Computed values

Within rev-vdW-DF2, the band of the Si-O stretch of OH bonded to Si (mixed with the bend of CH bonded to two C and Hf; motion of the slab's own bonds; the lower in wavenumber of 2 such; 2 modes per cell) at the reacting site after the step O-H* + HfCp(NMe2)3 → O-Hf(C5H5)(NMe2)2* + HNMe2 on hydroxylated (101) face of α-cristobalite SiO₂ with 4.9 OH nm⁻² present as single silanols (1.6 nm² cell) (remark: the product may have lower forms) is found to have a mean length of the bonds involved in the stretch of 1.643 Å.
The band of the symmetric Si-Cl stretch of Cl bonded to Si (mixed with the motion of the slab's own bonds; Si-Si stretch of Si bonded to three Cl and Si; one mode per cell) at the reacting site after the step SiCl2(g) + Cl* → SiCl3* (at a surface Si atom) on Cl-terminated Si(001)-(2×1) (2.4 nm² cell) was studied in PBEsol (remark: the product may have lower forms), where its mean length of the bonds involved in the stretch equals 2.042 Å.